{"formula": "Si–O scission in Si(OH)3-OH by HF(aq)", "case": "4 further explicit waters, etchant at 1 mol/L, associative path", "xc": "ωB97M-V/C-PCM//B3LYP-D4", "remark": "this method missed its lab check; in ωB97M-V/SMD it lies below a neighboring minimum, so is no barrier from that side", "Gibbs energy of the second transition state relative to the separated reactants (H transfer, 25 °C) [kJ/mol]": 28.0}
{"formula": "the aqueous cleavage of the Sn-O bond of Sn(OH)-OSnOH (a cluster model of SnO) by H2O2 (keeping its O-O bond)", "case": "3 further explicit waters, etchant at 1 mol/L, a path on which the metal first binds the new group", "xc": "ωB97M-V/C-PCM//B3LYP-D4", "remark": "this method missed its lab check; in ωB97M-V/SMD it lies below a neighboring minimum, so is no barrier from that side; includes the metal's uptake of water; the metal may hold too few waters; forms with a further bridge, which can be much lower, were left out", "Gibbs energy of the second transition state relative to the separated reactants (Sn-O forms and H transfer, 25 °C) [kJ/mol]": -91.3}